Rh3In/Os(0001) at +2% strain, 110 °C, 10000 Pa was studied in RPBE (remark: counted from water less hydrogen), where its O adsorbate energy equals 0.91 eV.

Within our DFT code (PBE), the −1.5% strained Ir3Au/Os(0001) surface at 10000 Pa and 150 °C (remark: counted from water less hydrogen) is found to have an O adsorbate energy of 0.77 eV.

Within VASP (RPBE), Os(0001) (T = 25 °C, p = 1000 Pa) (remark: counted from water less hydrogen) is found to have an O adsorbate energy of 0.07 eV.

Within VASP (RPBE), osmium (0001) with an overlayer of platinum (strain −2%, temperature 250 °C, pressure 10000 Pa) (remark: counted from water less hydrogen) is found to have an O adsorbate energy of 1.88 eV.

Within RPBE, Rh3Au/Os(0001) at −2% strain, 110 °C, 10000 Pa (remark: counted from water less hydrogen) is found to have an O adsorbate energy of 0.65 eV.

Within RPBE, the −2% strained Rh3Pt/Ru(0001) surface at 10000 Pa and 320 °C (remark: counted from water less hydrogen) is found to have an O adsorbate energy of 0.83 eV.

Ru3Sn/Ru(0001) (T = 200 °C, p = 100 Pa) was studied in our DFT code (PBE) (remark: counted from water less hydrogen), where its O adsorbate energy equals 0.16 eV.

Within RPBE, the (111) surface of platinum strained by +2% and held at 270 °C under a pressure of 10000 Pa (remark: counted from water less hydrogen) is found to have an O adsorbate energy of 1.34 eV.

Pt/Ru(0001) at −2% strain, 250 °C, 10000 Pa was studied in RPBE (remark: counted from water less hydrogen), where its O adsorbate energy equals 2.40 eV.

Cu3Au/Ru(0001) at −1% strain, 150 °C, 100 Pa was studied in our DFT code (PBE) (remark: counted from water less hydrogen), where its O adsorbate energy equals 1.07 eV.

the Os/Ni/Rh(111) surface (T = 85 °C, p = 10000 Pa) was studied in RPBE (remark: counted from water less hydrogen), where its O adsorbate energy equals -0.10 eV.